[r2SCAN+rVV10 with HSE06 band edges] ScSb3Te6 (space group R-3m, No. 166), interstitial Sc (Sc_i), in the growth that favours it most (remark: further charges may be stable): midgap formation energy = 1.63 eV
[r2SCAN with HSE06 band edges] Ba4AgAuO6 (space group Cmcm, No. 63), interstitial O (O_i), in the growth that favours it most (remark: further charges may be stable): midgap formation energy = 0.87 eV
[r2SCAN with HSE06 band edges] Bi2S6O21 (space group P-1, No. 2), Li in an interstitial position (Li_i), in the growth that favours it most (remark: further charges may be stable): midgap formation energy = 0.77 eV
[r2SCAN with HSE06 band edges] Th2S5 (space group Pbcn, No. 60), vacancy on the S sublattice (V_S), site 8d at 0.1 0.4 0.15, in the growth that favours it most (remark: further charges may be stable): midgap formation energy = 0.60 eV